First-principles data

tetragonal Li2EuGeS4 (101) (No. 121), top layer half a layer of Eu, then S, from the bulk band edges by HSE06 hybrid DFT -> conduction band minimum below the vacuum level 2.14 eV
cubic Zn4B6O12Se (110) (No. 217), top layer half a layer of B, then 2 O by r2SCAN meta-GGA -> surface energy σ 1.38 J m⁻²
orthorhombic Ca3AlP3 (No. 62), V_P, on the 4c site with fractional coordinates (0.24, 0.25, 0.63) by r2SCAN with HSE06 band edges (remark: further charges may be stable) -> luminescence band width at 300 K for capture of an electron by the defect with charge +2 0.40 eV
Nb2GaC MAX phase by r2SCAN meta-GGA -> Nb–C nearest-neighbor distance 2.18 Å, Nb–Ga nearest-neighbor distance 2.83 Å
orthorhombic Sr2Sn (No. 62), Na_Sr, 4c position, (x, y, z) = (0.15, 0.25, 0.57), growth chemical potentials minimizing the defect's E_form by r2SCAN with HSE06 band edges -> defect formation enthalpy with the Fermi energy at midgap 0.14 eV
La0.75Fe0.25Pd3 (No. 221), random mixed crystal by r2SCAN meta-GGA -> mean atomic volume 17.5 Å^3/atom
orthorhombic LiSi2N3 (No. 36), Si_i, Δμ at the growth limit of lowest defect ΔH_f by r2SCAN with HSE06 band edges -> defect formation enthalpy with the Fermi energy at midgap 7.54 eV
4H-SnS2, neutral V_Sn, Sn-rich limit by r2SCAN+rVV10 -> change in total magnetic moment 0.0 μB